DFT results

[r²SCAN+rVV10 with HSE06 band edges] R-3m HgIn(01-12) on Fm-3m K2PtCl6(100) (remark: this method failed a lab check: a barrier's change between two metals on one substrate): n-SBH = 0.57 eV, p-SBH = 2.35 eV
[r²SCAN with HSE06 band edges] HfW2/6H-SiC(000-1) interface (remark: this method failed its lab check): n-SBH = 1.28 eV, p-SBH = 1.63 eV
[r²SCAN with HSE06 band edges] VPd2/AlN(0001) interface (remark: this method failed its lab check): n-SBH = 2.81 eV, p-SBH = 2.80 eV
[r²SCAN with HSE06 band edges] Yb/Ga2AsP(001) interface (remark: this method failed a lab check: a barrier's change between two contacts on one III–V crystal; this method failed a lab check: a barrier's change between two nitrides or other such compounds on Si or Ge): n-SBH = 0.53 eV, p-SBH = 1.28 eV
[HSE06+SOC] AlAs0.4375P0.5625/Ge interface grown on Ge(110) (remark: this method failed a lab check: barrier for electrons): ΔE_c (second layer relative to the first layer) = 0.159 eV
[r²SCAN+rVV10] AlGaAs2(100) [zincblende (110)]/Ga2AsP(100) [zincblende (110)]: reversible work per unit area to separate the interface into two free surfaces = 2.07 J/m2, closest approach of atoms across the junction = 2.37 angstrom, interface dipole energy = -0.11 eV
[a dielectric-dependent hybrid+SOC] β-AlGaO3/β-Al0.75Ga1.25O3 interface grown on β-Al0.75Ga1.25O3(010): ΔE_c (second layer relative to the first layer) = -0.334 eV, computed band gap of the first layer = 6.336 eV, computed band gap of the second layer = 5.973 eV
[r²SCAN+rVV10] Pm-3m ZrRh3(111) on P63/mmc MoTe2(0001) (remark: this method failed a lab check: work of separation): work per unit area to separate the interface into two free surfaces = 1.66 J/m2
[r²SCAN with HSE06 band edges] largely disordered Mo3Sr/HfO2 stack, with 4.5 O/nm² at the interface (remark: a learned potential made the glass; doubtful): p-SBH = 4.34 eV
[r²SCAN+rVV10] VTc(110)/CdSnP2(110) (remark: this method failed a lab check: work of separation): work per unit area to separate the interface into two free surfaces = 2.91 J/m2
[r²SCAN+rVV10] I-42d CdGeAs2(100) on I-42d MgSiAs2(001), fit 3: reversible work per unit area to separate the interface into two free surfaces = 2.06 J/m2, closest approach of atoms across the junction = 2.29 angstrom, interface dipole energy = -0.38 eV
[r²SCAN+rVV10] Nb2C(01−12) with a Cd(0001) overlayer: reversible work per unit area to separate the interface into two free surfaces = 2.58 J/m2, work of adhesion (lesser of the work of separation and twice the metal surface energy) = 0.92 J/m2, θ_c = 0 deg, interfacial spacing d = 2.05 angstrom
[r²SCAN+rVV10] TiSi2(010) (Cmcm)/SrBr2(001): d_min (film–substrate) = 2.45 angstrom, interface dipole potential = 0.10 eV
[r²SCAN+rVV10] Fd-3m MgCu2(111) on Fm-3m GeTe(111): d_min (film–substrate) = 2.47 angstrom, interface dipole potential = 0.00 eV
[HSE06+SOC] Al0.6875Ga0.3125As0.375Sb0.625/In0.3125Ga0.6875As0.25Sb0.75 interface grown on GaSb(001): ΔE_c (second layer relative to the first layer) = -0.590 eV, ΔE_v (first layer relative to the second layer) = -0.300 eV, computed band gap of the first layer = 1.203 eV, computed band gap of the second layer = 0.313 eV
[r²SCAN+rVV10 with HSE06 band edges] HfSiS(001) deposited on GaAs(100) (remark: this method failed a lab check: a barrier's change between two metals on one substrate): n-SBH = 1.39 eV, p-SBH = -0.09 eV
[r²SCAN with HSE06 band edges] crystalline Zr3HfN4 on amorphous Al2O3 with 4.5 O/nm² between them (remark: a learned potential made the glass; doubtful): p-SBH = 3.99 eV
[r²SCAN+rVV10] ZrB12(110)/MoC(10-10): work per unit area to separate the interface into two free surfaces = 4.59 J/m2, d_min (film–substrate) = 1.50 angstrom, ΔΦ (film relative to the substrate) = -0.49 eV
[r²SCAN+rVV10] YOF(0001) with an Ag(111) overlayer (remark: this method failed a lab check: a work of adhesion's change between two substrates): reversible work per unit area to separate the interface into two free surfaces = 0.44 J/m2, work of adhesion (lesser of the work of separation and twice the metal surface energy) = 0.44 J/m2, θ_c = 130 deg
[r²SCAN+rVV10] Tl(0001)/ML h-BN junction: unrelaxed work of separation W_sep = 0.293 J/m2, height of the monolayer above the substrate surface = 3.537 angstrom, contact work function = 3.583 eV, vacuum-level shift ΔE_vac upon sheet adsorption = -0.413 eV
[r²SCAN+rVV10] CoGa(110)/KPrS2(10-14): d_min (film–substrate) = 2.33 angstrom, interface dipole potential = 2.04 eV
[r²SCAN+rVV10] TiTc(100)/VN(100): work per unit area to separate the interface into two free surfaces = 3.09 J/m2, d_min (film–substrate) = 2.11 angstrom, ΔΦ (film relative to the substrate) = 0.45 eV
[r²SCAN+rVV10 with HSE06 band edges] MoS2/ZrSe2 vdW heterojunction (remark: this method failed a lab check: barrier for holes): ΔE_v (bottom layer relative to the top layer) = 0.266 eV
[r²SCAN with HSE06 band edges] W3Au/HfO2 stack (remark: a learned potential made the glass; doubtful): p-SBH = 3.733 eV